At the PBEsol on r2SCAN geometries level, dissolved Cr in RhSi (space group Pnma) (rich limits set by the pure elements or spontaneous vacancies, ignoring other compounds) (remark: the same calculation in r2SCAN missed its lab check; this route is in doubt) shows an equilibrium activation energy Q for diffusion via Rh vacancies in the Rh-rich limit, measured from its lowest-energy site of 5.85 eV and an activation energy for Rh-vacancy-mediated diffusion at equilibrium under Si-rich conditions, referenced to the most stable site of 3.90 eV.